First-principles data

Compound & Symmetry & Method & Remark & Enthalpy of formation [eV per atom] \\
\hline
tetragonal Ca$_{2}$FO$_{3}$Sc & P4/nmm & DFT-r2SCAN & - & -3.56 \\
SrCa3Ge6 & Pm & DFT-PBEsol & - & -0.35 \\
orthorhombic As$_{3}$In$_{5}$S$_{3}$ & Pmm2 & r²SCAN+D3(BJ) & doubtful: it includes the strain energy of another functional's geometry & -0.54 \\
tetragonal HfO$_{10}$V$_{2}$W & P4 & AM05 & doubtful: it includes the strain energy of another functional's geometry & -2.45 \\
TaMoCo5Rh & P4/mmm & MACE-MPA-0 (machine-learned potential) & - & -0.17 \\
triclinic C$_{3}$H$_{7}$SbO$_{2}$ & P-1 & vdW-DF2 & doubtful: it includes the strain energy of another functional's geometry & -0.29 \\
monoclinic C$_{6}$H$_{6}$S$_{4}$ & P2$_{1}$ & r²SCAN+D3(BJ) & - & 0.06 \\
monoclinic ordered Mo$_{0.75}$W$_{0.25}$S$_{3}$ & Cm & vdW-DF-cx & doubtful: it includes the strain energy of another functional's geometry & -0.51 \\
orthorhombic GeNb$_{2}$Si$_{2}$TaTi$_{3}$ & Amm2 & DFT-HSE06 & doubtful: it includes the strain energy of another functional's geometry & -0.71 \\
PbZn4S3Se2 & R3m & DFT-r2SCAN & - & -0.79 \\
monoclinic ordered Mg$_{1.5}$Cd$_{0.5}$Hf$_{2}$Pt$_{3}$ & Pm & PET-OMat-S (machine-learned potential) & - & -0.83 \\
niobium gallium carbide MAX phase & - & DFT-r2SCAN & - & -0.64 \\